First-principles data

2-atom Mg cluster on CH3-terminated Si(111), with one CH3 per top-layer Si atom, most stable configuration found, no reaction with the surface
functional: r2SCAN+rVV10
remark: this method missed its lab check
−E_form per atom of the adsorbed cluster, relative to isolated adatoms (positive = stable): 0.08 eV
energy required to detach a single atom from the cluster onto the bare surface as an isolated adatom: 0.15 eV
energy per atom relative to the bulk metal: 1.63 eV
average binding energy per atom of the supported cluster, free-atom reference (positive = bound): 0.19 eV

Sn_2 supported on the 0.5 ML (2×1) phase of O chemisorbed in the threefold hollows of Mo(110), most stable configuration found, no reaction with the surface
functional: r2SCAN+rVV10
remark: this method missed its lab check
−E_form per atom of the adsorbed cluster, relative to isolated adatoms (positive = stable): 0.00 eV
energy required to detach a single atom from the cluster onto the bare surface as an isolated adatom: 0.00 eV
average binding energy per atom of the supported cluster, free-atom reference (positive = bound): 3.58 eV